DFT results

amorphous SiO2 with 4.1 OH per nm², carrying the product of Ru(chd)(CO)3 → Ru(chd)(CO)2* + CO, reaction Ru(chd)(CO)2* + H2 → Ru(chd)(CO)(H2)* + CO (with the co-reactant's H-H bond parted), simulation cell cross-section 1.45 nm² by optB88-vdW//r2SCAN+rVV10 (remark: not checked against measurements; one patch of a glass that a learned potential made; the precursor's own reaction is doubtful; the slab has a lower form) → reaction energy with the products still adsorbed, referenced to the separated reactants 1.14 eV, overall reaction energy, separated reactants to separated products 1.29 eV, gaseous product desorption energy 0.15 eV